Simulation summary

With r2SCAN, we obtain for Ag2Cu2Rh3 (I4/mmm, tetragonal) a net moment of 0.07 μB per atom.

Calculations on Mn2CuC (R-3m) with PBEsol yield a net moment of 1.07 μB per atom.

With HSE06, we obtain for Ga2CoRh4Mg (P4/mmm, tetragonal) a net moment of 0.40 μB per atom.

Calculations on CoSi4O10 (P4/ncc, tetragonal) with BEEF-vdW yield a net moment of 0.20 μB per atom.